{"compound": "ordered LaHf0.5Zr0.5Ge", "space_group": "#71", "method": "BEEF-vdW", "density of states within about 0.2 eV of the Fermi energy [states/eV per atom]": 1.447}
{"compound": "AuLaPd4", "space_group": "#65", "method": "r²SCAN+SOC", "density of states within about 0.2 eV of the Fermi energy [states/eV per atom]": 0.483}
{"compound": "Zr2Mo3Ir", "space_group": "R-3m", "system": "+4.5% shear strain between [11-20] and [1-100]", "method": "DFT-HSE06", "density of states within about 0.2 eV of the Fermi energy [states/eV per atom]": 0.606, "E(ε) − E(0) [meV atom⁻¹]": 6.444, "shearing stress [GPa]": 2.727}
{"compound": "AlPdRhZn", "space_group": "#99", "system": "at 3 GPa", "method": "N12", "density of states within about 0.2 eV of the Fermi energy [states/eV per atom]": 0.298, "⟨vF⟩ [10⁵ m/s]": 6.993}
{"compound": "B2Ir3La", "space_group": "#191", "method": "AM05+U", "density of states within about 0.2 eV of the Fermi energy [states/eV per atom]": 0.371}
{"compound": "Mo3Co2Ni", "space_group": "P-6m2", "system": "on the lattice of Mo3Ru2Ni", "method": "DFT (LDA)", "density of states within about 0.2 eV of the Fermi energy [states/eV per atom]": 1.133, "spin polarization near EF [%]": -7.59, "maximum local spin moment [μ_B]": 0.575}
{"compound": "ordered Sr0.5Ca0.5ZnSi", "space_group": "#164", "method": "DFT (LDA)", "density of states within about 0.2 eV of the Fermi energy [states/eV per atom]": 0.250}
{"compound": "NiPd2Ta", "space_group": "#123", "system": "-3.6% biaxial strain in the (001) plane, other dimensions held", "method": "HSE03", "density of states within about 0.2 eV of the Fermi energy [states/eV per atom]": 0.671, "spin polarization near EF [%]": 75.39, "maximum local spin moment [μ_B]": 0.423, "E(ε) − E(0) [meV atom⁻¹]": 63.58, "average in-plane stress (tensile positive) [GPa]": -21.80}
{"compound": "Mo5Pt", "space_group": "Cmmm", "method": "DFT-r2SCAN", "density of states within about 0.2 eV of the Fermi energy [states/eV per atom]": 0.955, "direction-averaged Drude plasma frequency [eV]": 4.965, "mean ρ0 × λ over crystal directions [10⁻¹⁶ Ω m²]": 8.553}
{"compound": "CuPd2Sn", "space_group": "#139", "method": "r²SCAN+SOC", "density of states within about 0.2 eV of the Fermi energy [states/eV per atom]": 0.427, "⟨vF⟩ [10⁵ m/s]": 7.289}
{"compound": "Ga2LaNi2", "space_group": "#139", "method": "PBEsol+SOC", "density of states within about 0.2 eV of the Fermi energy [states/eV per atom]": 0.856}
{"compound": "rock-salt tantalum monocarbide", "system": "+1.6% biaxial strain in the (110) plane", "method": "rev-vdW-DF2", "density of states within about 0.2 eV of the Fermi energy [states/eV per atom]": 0.319, "⟨vF⟩ [10⁵ m/s]": 9.368, "average in-plane stress (tensile positive) [GPa]": 10.08}
{"compound": "ordered YCo2Al0.5Ga1.5", "space_group": "#38", "system": "on the lattice of Y2Rh4AlGa3", "method": "optB86b-vdW", "density of states within about 0.2 eV of the Fermi energy [states/eV per atom]": 0.685}
{"compound": "NbRh", "space_group": "P4/mmm", "system": "+2.4% shear strain between [100] and [001]", "method": "DFT (LDA)", "density of states within about 0.2 eV of the Fermi energy [states/eV per atom]": 0.832, "⟨vF⟩ [10⁵ m/s]": 5.985}
{"compound": "La7Tl", "space_group": "Fm-3m", "method": "mBEEF", "density of states within about 0.2 eV of the Fermi energy [states/eV per atom]": 1.326}
{"compound": "Au2CuInSn2", "space_group": "#160", "method": "DFT-HSE06", "density of states within about 0.2 eV of the Fermi energy [states/eV per atom]": 0.282}